A missing O atom complexed with Si at the La position in hexagonal lanthanum oxide in #164 (charge +2, spin 1/2, on the O site with 6 La at a mean 2.73 Å, about Cs symmetry, nucleus: La with 6 O at 2.35 to 2.71 Å, with the most spin) was studied in DD-PBE0 on HSE06 geometries (remark: the isotropic part lacks core polarization), where its ¹³⁹La Fermi contact hyperfine coupling equals 257 MHz and its lanthanum-139 axial hyperfine parameter b (with A∥ = a + 2b) equals 32.7 MHz.